GGA-PBEsol gives GaSc2InN4 (space group P2/m) a ΔE_f of -1.0 eV/atom.
BEEF-vdW predicts that MgZn3Se2Te2 (space group Cmmm) has a ΔE_f of -0.4 eV/atom.
PET-OMat-S (machine-learned potential) predicts that orthorhombic Ti3Zn5 (space group Pmmm) has a ΔE_f of -0.2 eV/atom.
GGA-PBEsol gives tetragonal Be2CdTe3 (space group I4/mmm) a ΔE_f of 0.1 eV/atom.
RPA@r2SCAN gives tetragonal CdCoO2 (space group P4/mmm) a ΔE_f of -1.0 eV/atom.
GGA-PBEsol predicts that cubic WCr4Al (space group F-43m) has a ΔE_f of 0.0 eV/atom.
MACE-MPA-0 (machine-learned potential) gives AlGeSb (space group P-3m1) a ΔE_f of 0.0 eV/atom.
MACE-MPA-0 (machine-learned potential) predicts that fergusonite YNbO4 (space group C2/c) has a ΔE_f of -3.3 eV/atom.
r2SCAN meta-GGA predicts that VGe2 (space group Fddd) has a ΔE_f of -0.1 eV/atom.
SevenNet-l3i5 (machine-learned potential) gives trigonal InAlPBi (space group P3m1) a ΔE_f of -0.1 eV/atom.
GGA-PBEsol gives rhombohedral Eu3SnZnTe5 (space group R3m) a ΔE_f of -1.1 eV/atom.
HSE06 hybrid DFT gives tetragonal HfZr2GeO8 (space group I4/mmm) (remark: doubtful: it includes the strain energy of another functional's geometry) a ΔE_f of -2.9 eV/atom.
r2SCAN meta-GGA gives monoclinic CsIBr6 (space group C2/m) a ΔE_f of -0.7 eV/atom.
HSE06 hybrid DFT predicts that trigonal Ba2EuSb2 (space group P-3m1) has a ΔE_f of -1.2 eV/atom.
MACE-MPA-0+D3(BJ) (machine-learned potential) predicts that trigonal Sb4S3Se2Te (space group P3m1) has a ΔE_f of -0.3 eV/atom.
DFT-LDA gives Ba3FeRuO8 (space group R3m) (remark: doubtful: it includes the strain energy of another functional's geometry) a ΔE_f of -2.3 eV/atom.
HSE06 hybrid DFT gives CoAl8 (space group I4/mmm) a ΔE_f of 0.0 eV/atom.
GGA-PBEsol gives orthorhombic Co6Al5Si (space group Cmmm) a ΔE_f of -0.6 eV/atom.
rMS-RPBEl predicts that cubic Ta3TiMn8Ga4 (space group Pm-3m) (remark: doubtful: it includes the strain energy of another functional's geometry) has a ΔE_f of -0.2 eV/atom.
AM05 gives orthorhombic CaLaAlSn (space group Amm2) (remark: doubtful: it includes the strain energy of another functional's geometry) a ΔE_f of -0.5 eV/atom.
RPA@r2SCAN predicts that monoclinic YTaN2O (space group C2/m) (remark: doubtful: it includes the strain energy of another functional's geometry) has a ΔE_f of -2.0 eV/atom.
rMS-RPBEl gives monoclinic VW2 (space group P21/m) (remark: doubtful: it includes the strain energy of another functional's geometry) a ΔE_f of -0.1 eV/atom.
SevenNet-0 (machine-learned potential) gives Sr2LaRuO6 (space group P4/mmm) a ΔE_f of -2.1 eV/atom.
DFT-LDA predicts that tetragonal CaTl2Bi2 (space group I4/mmm) (remark: doubtful: it includes the strain energy of another functional's geometry) has a ΔE_f of -0.2 eV/atom.